First-principles data

cubic CuY [Pm-3m, no. 221], neutral Cu on the Y site (Cu_Y), supercell size: 32 atoms, chemical potential limit: Y-rich by DFT-r2SCAN => energy of formation 2.15 eV
cubic Ca4Te3Se [Pm-3m, no. 221], neutral Te on the Ca site (Te_Ca) (next to 6 Te), relative to the pure elements, supercell of 32 atoms by SevenNet-0 (machine-learned potential) => energy of formation 3.86 eV